PET-OMAD-S (machine-learned potential) predicts that a (100) slab of tetragonal SrHfO3 (8.7 Å thick) has a γ_surf of 1.29 J m-2.
PBE gives the (11-20) surface of PbSiGe2 (R3m) (6.3 Å film) a γ_surf of 0.45 J m-2.